Calculated properties

Q: What does r2SCAN+rVV10 give for the reaction BCl3(g) → BCl2* + Cl* (dissociative adsorption; BCl2 goes to the Si rest atom and Cl to the Si adatom) at an adatom and the nearest rest atom (bare Si and bare Si) on clean Si(111)-2×2 with adatoms (simulation cell of area 1.54 nm²)?
A: The zero-point correction to the activation barrier (from the adsorbed state) is -0.01 eV, the zero-point correction to the transition-state energy (relative to the separated reactants) is 0.00 eV, the zero-point correction to the adsorption energy before reaction is 0.01 eV and the zero-point correction to the reaction energy (from the separated reactants to the product) is 0.04 eV.

Q: What does r2SCAN+rVV10 give for the etch step (*O)3SiH + H2O(g) → (*O)3Si(OH) + H2(g) (H2O replacing H) on low-cristobalite SiO2(101) carrying 4.9 single silanol (≡Si–OH) sites per nm² (in-plane cell area of 1.63 nm²)?
A: The zero-point correction to the activation barrier (from the adsorbed state) is -0.13 eV, the zero-point correction to the transition-state energy (relative to the separated reactants) is -0.02 eV, the zero-point correction to the adsorption energy before reaction is 0.1 eV and the zero-point correction to the reaction energy (from the separated reactants to the separated products) is -0.15 eV.